Simulation summary

## low-density amorphous structure of InGaZnO$_4$ at 4.75 grams per cubic centimetre, Ga atom (bonded to 4 O; 2.46 Å from the defect) at an O vacancy holding two H (charge +2; as one H on metal and a hydroxyl; the missing O was bonded to 2 In and 1 Zn; nearest metals In at 2.0 Å, Zn at 2.5 Å, Zn at 2.8 Å, Zn at 3.7 Å and Ga at 4.0 Å)
r2SCAN results
remark: not checked against measurements; a learned potential made the glass; includes a lasting rearrangement of the glass; without the cell's charged background, about 0.2 eV higher per unit of positive charge; with the core hole its sign may differ
initial-state ΔBE(Ga 1s) vs. the Ga mean in the defect-free film: 0.46 eV
initial-state ΔBE(Ga 1s) vs. the same atom without the defect: 0.02 eV